{"compound": "amorphous InGaZnO4 (cooled at 3 K/ps)", "system": "O atom (of a hydroxyl; neighbours Ga at 1.88 Å (which has 4 O), In at 2.18 Å (6 O); H at 0.997 Å; 1.0 Å from the defect) at interstitial H (charge +1; as a hydroxyl; nearest metals Ga at 2.3 Å, In at 2.5 Å, In at 2.8 Å, In at 3.1 Å and Zn at 3.2 Å), 1 eV broadening, energy scale calibrated to ZnO's measured peak", "method": "r²SCAN with a full core hole", "remark": "such values missed their lab check; a learned potential made the glass", "onset of the O K-edge absorption (where the cross-section reaches 0.25 Mb) [eV]": 533.34, "centroid of the O K-edge absorption (over 528 to 548 eV) [eV]": 539.55, "peak energy of the O K-edge absorption (1st of 2 peaks) [eV]": 534.8, "peak energy of the O K-edge absorption (2nd of 2 peaks) [eV]": 539.9}
{"compound": "the aqueous cleavage of the Si-H bond of SiH2(OH)-H by HF", "system": "3 further explicit waters, etchant at 1 mol/L, associative path", "method": "ωB97M-V/C-PCM//B3LYP-D4", "remark": "this method missed its lab check; in ωB97M-V/SMD it lies below a neighboring minimum, so is no barrier from that side", "Gibbs energy of the first transition state relative to the separated reactants (Si-F forms and 2 H transfers, 25 °C) [kJ/mol]": 60.1}
{"compound": "clean InSb (110)", "system": "reaction P2(g) → P2* (adsorption of a growth species), 1.80 nm² cell", "method": "r²SCAN+rVV10", "remark": "not checked against measurements", "adsorption energy (negative if bound) [eV]": -1.06}
{"compound": "SiO2 layer on Si0.75Ge0.25(110) strained to match silicon in-plane", "system": "Si dangling bond (backed by three Si, a centre of the Pb family) with added SH near the interface, 0.8 Å into the Si0.75Ge0.25 from interface 2", "method": "r²SCAN", "remark": "one site in one model; shallow levels aren't counted; a lower structure may be missing", "stable charge across the gap of Si0.75Ge0.25 [e]": 0.00}